DFT results

Within DFT-PBEsol, Au6Si2O7 in C2/m, #12 is found to have a ΔH_f of -0.8 eV per atom.